Compound, System, Method, Remark, Total-energy change from initial to final state [eV]
a Si dangling bond (backed by three O) near the interface of SiO2 on Si(110), "4.3 Å into the amorphous SiO2 from interface 2, total charge 0, reaction: Si• + H2 → Si-H + H", HSE06 hybrid DFT, one path at one site in one model; the reactants have a lower arrangement; the products have a lower arrangement; this method missed its lab check, 0.15